| Crystal | Case | Functional | Remark | Result |
|---|---|---|---|---|
| SiClF_ad → SiF_ad + Cl_ad on TiSi$_2$(021) (C49 phase, Si termination, axes b > c > a) | - | harmonic transition-state theory on RPBE//rev-vdW-DF2 | - | log10 k$_{fwd}$ (s⁻¹) at 200 °C 3.7; log10 k$_{fwd}$ (s⁻¹) at 300 °C 5.3; log10 k$_{fwd}$ (s⁻¹) at 400 °C 6.3; common logarithm of the rate constant of the back reaction in s⁻¹ per site, at 300 °C and unit coverages 2.0 |
| reaction Ru(acac)2(CO)2* → Ru(CH3C(O)CHC(CH2)O)(acac)(CO)2* + H* on Ru(0001) precovered with 5.0 H per nm² | 1.59 nm² cell, acac: acetylacetonate | harmonic transition-state theory on RPBE//rev-vdW-DF2 | the search may have missed a lower arrangement of the layer; may be too fast, as any rise to the separated fragments isn't counted; the reactant is unbound in this method, so this means little | log10 k$_{fwd}$ (s⁻¹) at 200 °C 12.5; log10 k$_{fwd}$ (s⁻¹) at 300 °C 12.5; log10 k$_{fwd}$ (s⁻¹) at 400 °C 12.6 |
| reaction RhO(EtCp)* → Rh(EtCp)* + O* on Rh(111) | - | harmonic transition-state theory on optB88-vdW//rev-vdW-DF2 | the same calculation in rev-vdW-DF2 missed its lab check on barriers | log10 k$_{fwd}$ (s⁻¹) at 200 °C 11.5; log10 k$_{fwd}$ (s⁻¹) at 300 °C 11.8; log10 k$_{fwd}$ (s⁻¹) at 400 °C 12.0; common logarithm of the rate constant of the back reaction in s⁻¹ per site, at 300 °C and unit coverages 9.4 |
| the reaction Ir(CH2CHCHCH2)(Cp)* → Ir(Cp)* + CH2CHCHCH2* on Ir(111) | - | harmonic transition-state theory on r²SCAN+rVV10//rev-vdW-DF2 | the same calculation in rev-vdW-DF2 missed its lab check on barriers; only an estimate, as no saddle converged | log10 k$_{fwd}$ (s⁻¹) at 200 °C 9.0; log10 k$_{fwd}$ (s⁻¹) at 300 °C 9.6; log10 k$_{fwd}$ (s⁻¹) at 400 °C 10.0; common logarithm of the rate constant of the back reaction in s⁻¹ per site, at 300 °C and unit coverages -20.3; log10 of the reaction probability per gas-surface collision at 300 °C 0.0 |